Calculated properties

Compound  Space group  System  Method  Remark  Result
TMSCl on clean GaSb(110)  -  undissociated, 0.63 molecules/nm²  r²SCAN+rVV10  this method missed its lab check  adsorption energy, negative when adsorption is favourable -0.56 eV
Ru  P63/mmc  decohesion at a (0001) layer of copper atoms substituting for ruthenium, Cu areal density 15.79 nm⁻², i.e. 1 per 2D primitive cell, uncharged cell, interlayer spacing 2.13 Å at the cut  r²SCAN  not checked against measurements  ideal work of separation to form two relaxed surfaces 3.85 J m-2
Al2La  Fd-3m  interstitial N next to a vacancy of Al  PBEsol + defect scattering theory  not checked against measurements  dilute-limit defect resistivity per at.% 43.7 μΩ cm per at.%
a-InGaZnO (In:Ga:Zn = 2:1:3)  -  In atom (bonded to 6 O at 2.09 to 2.39 Å), pristine structure from quench run 3  HSE06 on r²SCAN geometries  such values missed their lab check, which had only other elements; a learned potential made the glass  nuclear quadrupole interaction constant C_Q(¹¹⁵In) -211 MHz
reaction Ru(acac)* → Ru* + acac* on Al/Ru-terminated RuAl(110)  -  acac: acetylacetonate  harmonic transition-state theory on RPBE//rev-vdW-DF2  -  log10 kf(200 °C) in s⁻¹ 5.1; log10 kf(300 °C) in s⁻¹ 6.4; log10 kf(400 °C) in s⁻¹ 7.2; common logarithm of the rate constant of the back reaction in s⁻¹ per site, at 300 °C and unit coverages 7.7
SiO2 layer on the (111) surface of silicon  -  O atom (bonded to 2 Si at 1.63 to 1.64 Å with an angle of 150°; 0.0 Å from the defect's centre; 4.2 Å into the amorphous SiO2 from the interface) at an O dangling bond (backed by one Si) (charge 0; spin moment 1 μB; 4.2 Å into the amorphous SiO2 from the interface) in a stack  r²SCAN ΔSCF on HSE06 geometries  atoms' shifts narrowly missed their lab check; one small model of the interface; the mean of any spin-split line; atoms move off their sites; the defect has rebonded away from its first site  O 1s core-level shift with respect to the mean binding energy in the interior of a-SiO2 without the defect -0.10 eV
Si2H6* dissociation to SiH3SiH2* and H* on the Co/Si-terminated CoSi(100) surface with 13.7 preadsorbed Si atoms per nm²  -  lateral cell area: 1.17 nm²  r²SCAN+rVV10//rev-vdW-DF2  not checked against measurements; the slab's lower magnetic state isn't used  ΔrE for separately adsorbed species -1.13 eV
alpha-quartz SiO2  -  nearest-neighbor C(O)–Hf(Si) pair, ground-state configuration in each charge state  HSE06  depends on the cell's size; the supercell may bias an open shell's anisotropy; not checked against measurements  P_min (q = +1, EF at VBM), lowest principal value of the elastic dipole tensor Pij (P > 0 for expansion) -16.1 eV; intermediate principal value of the force dipole tensor (elastic dipole, positive for dilation of the crystal) in the +1 charge state, EF at the valence band top 3.9 eV; highest principal component of the elastic dipole tensor, P_max (charge state +1, Fermi level at the valence band maximum, positive for expansion of the host) 16.9 eV
ferroelectric Pca2_1 Hf0.5Zr0.5O2(001) film sandwiched between W(110) electrodes under short-circuit conditions  -  8 cation planes, ordered alloy film, bcc W strained in-plane to the film, monodomain with abrupt interfaces, P from cubic fluorite, up-polarized (bottom to top), one interstitial O between planes 3 and 4 of cations from the bottom, density one per 79 Å², neutral cell, planes numbered from the interface P points away from  r²SCAN+rVV10  not checked against measurements  defect-induced band shift in cation layer 7 with respect to the Fermi level 0.00 eV; defect-induced band shift in cation layer 8 with respect to the Fermi level 0.00 eV
α-Al2O3  R-3c  C on O's site next to Zn on Al's site, charge 0, spin 1/2, about C1 symmetry, nucleus: C with 1 O at 1.57 Å and 3 Al at 1.94 to 2.04 Å, part of the defect and with the most spin  HSE06  this charge is never the stable one  isotropic HFCC for ¹³C 65.6 MHz; axial component b of the carbon-13 hyperfine tensor (A∥ = a + 2b) 71.2 MHz; net spin within the atom's Voronoi cell 0.685 electrons; s-orbital spin population in the atom's PAW sphere 0.022 electrons; local p-channel spin population (PAW-sphere projection) 0.381 electrons
4H-SiC  -  nearest-neighbor B(C)–H(i) pair, quasi-cubic C site, spin moment 1 μB in charge state -1 and 0 μB in charge state -2  HSE06  one charge is never the lowest (negative U); the pair isn't bound at some charges; from an extrapolated curve; such values missed their lab check  Franck–Condon energy EFC in final charge state -2, from the ground-state geometry of initial charge state -1 1.71 eV
adsorbed Si2H6 on the silicon-terminated (111) surface of NiSi2 already bearing 5.2 CH2CHCH2 per square nanometer  -  lateral cell area: 1.15 nm²  rev-vdW-DF2  this method missed its lab check on clean surfaces; the surface itself rearranges; the layer rearranges into a lower form than its reference; the search may have missed a lower arrangement of the layer  surface binding energy of the adsorbate, Eb (negative if bound) -0.44 eV; E_ads − E_ads(clean surface), positive if weaker -0.08 eV
MoOCl adsorbed on Si-terminated Mo3Si(110) precovered with 14.8 Si per nm²  -  1.35 nm² cell  rev-vdW-DF2  an adsorbed state may be short-lived; the layer has a lower arrangement that the search missed  shortest interfacial Mo–Si bond, adsorbate Mo to surface Si 2.44 Å; shortest bond from adsorbate Mo to surface Mo 3.25 Å; shortest interfacial O–Si bond, adsorbate O to surface Si 1.62 Å; molybdenum–chlorine bond length in the adsorbate 2.34 Å; molybdenum–oxygen bond length in the adsorbate 2.13 Å
amorphous InGaZnO4 cooled from the melt at 3 K/ps  -  O atom (bonded to 2 In and 2 Zn at 1.92 to 2.21 Å), pristine structure from quench run 6  r²SCAN  such values missed their lab check; a learned potential made the glass  C_Q(¹⁷O) 2.35 MHz; asymmetry parameter of the nuclear quadrupole interaction 0.16
Rh(EtCp)(chd) adsorbed on Rh(111) precovered with 5.7 NH per nm²  -  1.57 nm² cell, chd: 1,3-cyclohexadiene  rev-vdW-DF2  this method missed its lab check on clean surfaces; it binds differently on the clean surface  E_ads − E_ads(clean surface), positive if weaker 0.50 eV
half-cell reaction [WOF4(OH)]⁻(aq) + H⁺(aq) + e⁻ ⇌ [WOF4(H2O)]⁻(aq)  -  -  ωB97M-V/SMD//B3LYP-D4 with 12 explicit outer waters  the method's mean absolute error on like measurements is 0.19 V  standard potential E° vs. SHE 0.01 V